Compound	Symmetry	System	Theory	Shortest C-Ir interatomic distance [angstrom]
Ir (iridium)	Fm$\bar{3}$m	pair of substitutional titanium (replacing iridium) and interstitial carbon atoms, 2.14 Å pair in a 108-site cell, 4 host atoms common to both first shells, C–Ir coordination number 5	r²SCAN	1.98